{"formula": "CuCo2Ni", "sg": "Pmm2", "case": "+2.25% shear strain between [100] and [001]", "xc": "GGA-PBE", "density of electronic states g(E) within roughly 0.2 eV on either side of the Fermi level [states/eV per atom]": 1.066, "avg. Fermi velocity vF [10⁵ m/s]": 2.616, "spin polarisation near the Fermi level [%]": -70.79, "highest spin moment of any atom [Bohr magnetons]": 1.805, "E_strain [meV atom⁻¹]": 1.214}